| Formula | Symmetry | Method | Result |
|---|---|---|---|
| tetragonal RhSr2O2S2 | #139 | MACE-MPA-0 (machine-learned potential) | K_0 63 GPa |
| tetragonal TiHf2N3 | #139 | PBE | density of states N(E) averaged over approximately E_F ± 0.2 eV 0.340 states/eV per atom |
| hexagonal Bi2SnPb | #187 | LDA | average Fermi velocity 7.172 10⁵ m/s |
| M23C6-type Cr21Mo2C6 | - | PBE | lattice constant a 10.63 Å |